Simulation summary

crystal  space group  case  theory  DOS near EF (about ±0.4 eV) [states/eV per atom]  spin polarization near EF [%]  net μ_spin per cell [μB]  largest atomic spin magnetic moment [μB]
Ru3Co7Cu4  P3m1  Pd substituting for Cu (next to 3 Co, 6 Cu and 3 Ru), 25% Pd  DFT (PBEsol)  0.984  -29.31  10.78  1.762